First-principles data

Calculations on CuNiO2 (C2/m, monoclinic) (-1% (001) biaxial strain) with N12 yield a volume per atom of 9.1 A^3/atom.

Calculations on Rb2HfBr6 (Fm-3m) with mBEEF (remark: doubtful) yield a hole effective mass m_h* harmonically averaged over directions of 1.479 m_0.

With r2SCAN+rVV10, we obtain for MgGaTlSe2Te2 (C2, monoclinic) a hole effective mass m_h* harmonically averaged over directions of 0.176 m_0.

With DFT-HSE06, we obtain for AgInTeSe (I212121, orthorhombic) a formation enthalpy of -0.47 eV per atom.

With HSE06+D3(BJ), we obtain for GeBiTe2Se (C2) (+1% biaxial strain in the (001) plane, other dimensions held) a computed bandgap energy of 0.48 eV.

Calculations on Ti2NiPd2 (Cm) with AM05 yield an electronic DOS in a window of about ±0.4 eV centered on the Fermi energy of 0.931 states/eV per atom.

Calculations on Rb2NaAlH6 (Fm-3m, cubic) with DFT-HSE06 yield a computed bandgap energy of 3.31 eV.

With DFT-r2SCAN, we obtain for SrZrRhAl (F-43m) a formation enthalpy of -0.15 eV per atom.

Calculations on CaSrSb2As2 (Pm) (on the lattice of BaSrSb2As2) with LDA+U (remark: doubtful) yield an electronic DOS in a window of about ±0.2 eV centered on the Fermi energy of 0.276 states/eV per atom.

With PET-OMat-S (machine-learned potential), we obtain for IrCuSn4 (P4/mmm, tetragonal) an elastic stiffness constant C44 of 16.60 GPa, a Poisson's ratio (Voigt–Reuss–Hill average) of 0.382, an aggregate compressional wave velocity V_P of 3.469 km/s, a S-wave velocity of the polycrystalline material of 1.515 km/s and a θ_D from the mean sound velocity of 181.0 K.

Calculations on NiCu (R-3m, rhombohedral) with EAM (force field) yield a frequency of the lowest Γ-point optical mode (negative values denote imaginary frequencies) of 89.40 cm^-1.

With DFT-r2SCAN, we obtain for ε-Ag3Sn (Pmmn, orthorhombic) (+1% (001) biaxial strain) an electronic DOS in a window of about ±0.2 eV centered on the Fermi energy of 0.241 states/eV per atom, an elastic strain energy of 1.360 meV atom⁻¹ and a mean in-plane stress (negative in compression) of 1.063 GPa.

Calculations on Cd2Pb2SSe2Te (Amm2) with TM yield an electron effective mass of 0.58 m_0.

Calculations on hexagonal ZnTiO3 with HISS yield a computed bandgap energy of 5.53 eV. In the lab, it shows a band gap of 3.1 eV.

Calculations on In2GaAl2P5 (I-4m2, tetragonal) with PET-OMAD-S (machine-learned potential) yield a G_Hill of 35.59 GPa, a Young's modulus (Voigt–Reuss–Hill average) of 92.07 GPa, an elastic stiffness constant C11 of 130.4 GPa, an elastic stiffness constant C12 of 34.66 GPa, an elastic stiffness constant C13 of 58.05 GPa and an elastic stiffness constant C33 of 106.2 GPa.

With rVV10, we obtain for HfPtS3Se (Cm, monoclinic) (remark: doubtful: it relaxed to a cell whose proportions differ from the given one's by over 8%) a frequency of the lowest Γ-point optical mode (negative values denote imaginary frequencies) of 25.18 cm^-1.

Calculations on CrSnO2 (P63/mmc) (+1.5% biaxial strain in the (11-20) plane) with TASK yield a computed bandgap energy of 0.00 eV.

Calculations on Hf3Ti6CN2 (C2/m) with r2SCAN+D3(BJ)-ATM+SOC yield a computed bandgap energy of 0.00 eV.

Calculations on Al2NP (P3m1, trigonal) (at p = 2.5 GPa) with DFT-HSE06 yield a computed minimum direct band gap of 0.337 eV.

Calculations on Mg2ScPd2 (C2/m, monoclinic) with DFT-r2SCAN yield a volume per atom of 17.6 A^3/atom.

With DFT-r2SCAN, we obtain for GaAl5P5As (Cm, monoclinic) (at p = 2 GPa) a longest Al bond length in the first coordination shell of 2.417 angstrom and a (V − V_0)/V_0 of -2.162 %.

With optB88-vdW, we obtain for Sr4ZnIn (P4/mmm, tetragonal) a formation enthalpy of -0.28 eV per atom.

Calculations on CuF3 (R-3c, rhombohedral) (under biaxial strain of +2.4% in the (10-10) plane, other dimensions fixed) with WC (remark: doubtful: the pseudopotential, basis or grid may have caused an error) yield a frequency of the lowest Γ-point optical mode (negative values denote imaginary frequencies) of 128.3 cm^-1.

Calculations on Mo7Ir (Pm-3, cubic) with DFT-r2SCAN yield a volume per atom of 15.6 A^3/atom.